DFT results

Task: estimate the HSE06@PBE result for a sheet of Ge2SeTe [Pmc21] (3 layers) (remark: doubtful: the cells may differ in a second way, such as a distortion that only some of them made, so their differences needn't come from the stated change).
Answer: valence band maximum below the vacuum level 4.04 eV

Q: What does PBE+D3(BJ) give for a two-dimensional (2D) nanosheet of rhombohedral In2SeS [R3m] (3 layers) (remark: doubtful)?
A: The valence band maximum below the vacuum level is 5.97 eV.

Q: What does PBE+D3(BJ) give for a two-dimensional (2D) nanosheet of alpha-GaGeTe (1 layer)?
A: The valence band maximum below the vacuum level is 5.01 eV.

Task: estimate the DFT (r2SCAN) result for a (100)-oriented tetragonal AgInSe2 surface [P4/nmm] (3.9 Å film).
Answer: valence band maximum below the vacuum level 4.52 eV